DFT results

In<sub>2</sub>AlN<sub>2</sub>P (space group Cm) by DFT-LDA => volume 16 Å³ per atom
SrCd2Sb2, (11-20) film, about 9 Å thick, with P for the outermost Sb by GGA-PBEsol => mean distance to the nearest neighbour 2.750 Å, height between the outermost atoms 6.806 Å, distance from a replaced site to the nearest atom of the rest of the film 2.582 Å